Task: estimate the PET-OMat-S (machine-learned potential) result for Hf2C (space group R-3m).
Answer: atomic volume 16.5 Å^3/atom

Q: What does SCAN give for SrAl2ZrO6 (space group P4/mmm)?
A: The reciprocal of the direction-averaged inverse hole effective mass is 0.810 m0, the G_VRH is 152.7 GPa, the E_Hill is 372.0 GPa, the stiffness matrix element C11 is 401.1 GPa and the stiffness matrix element C12 is 146.3 GPa.

Q: What does DFT (PBEsol) give for iron platinum (space group Pm-3m) (remark: not the ground state)?
A: The electronic density of states near the Fermi level (within about 0.2 eV) is 1.416 states/eV per atom, the average Fermi velocity is 3.017 10⁵ m/s, the spin polarisation of the electronic states near the Fermi level is -81.32 % and the maximum spin magnetic moment on a single atom is 3.037 μB.
Measurements on FePt (CuAuI type, P4/mmm) find an ordered moment of 2.8 μB (for Fe, 300 K, atomically ordered).

Task: estimate the DFT (PBE) result for zinc-blende GaP (space group F-43m).
Answer: reciprocal of the direction-averaged inverse hole effective mass 0.191 m0, G_VRH 49.08 GPa, E_Hill 122.0 GPa, stiffness matrix element C11 125.1 GPa, stiffness matrix element C12 55.85 GPa and stiffness matrix element C44 62.00 GPa
Experiment gives it a hole mass of 0.6 m_e (weighted average), a shear modulus of 56.5 GPa, a Young's modulus of 142 GPa, a C11 of 140.5 GPa (298 K), a C12 of 63 GPa (293 K) and a C44 of 70.5 GPa (single crystal, 298 K).

Task: estimate the DFT (r2SCAN) result for LiMgC12 (space group P6/mmm).
Answer: stiffness matrix element C33 102.3 GPa, stiffness matrix element C44 19.56 GPa and Voigt-Reuss-Hill Poisson ratio ν_VRH 0.207

Task: estimate the PBE+rVV10L result for Bi4As (space group I4/mmm).
Answer: atomic volume 28.6 Å^3/atom

Task: estimate the DFT (r2SCAN) result for PbGeP2 (space group P3m1).
Answer: effective mass of electrons 0.32 m0

Q: What does DFT (r2SCAN) give for MoCuCo2 (space group P4/mmm)?
A: The electronic density of states near the Fermi level (within about 0.2 eV) is 0.989 states/eV per atom and the average Fermi velocity is 2.840 10⁵ m/s.

Q: What does SevenNet-l3i5 (machine-learned potential) give for KNaZn2F6 (space group Fm-3m)?
A: The atomic volume is 13.7 Å^3/atom.

Task: estimate the DFT (r2SCAN) result for HfTiSiGe (space group Pm).
Answer: atomic volume 16.5 Å^3/atom

Q: What does r²SCAN+rVV10 give for lanthanum hexaboride (space group Pm-3m)?
A: The B_0 is 182 GPa.
In the lab, it shows a bulk modulus of 173 GPa (CaB6 type).

Q: What does DFT (r2SCAN) give for zirconium oxide (space group C2/m) (remark: doubtful: it includes the strain energy of another functional's geometry)?
A: The heat of formation is -3.71 eV atom⁻¹.
When ZrO2 (monoclinic, P21/c) is measured, the formation enthalpy is -261.5 kcal/mol (298 K).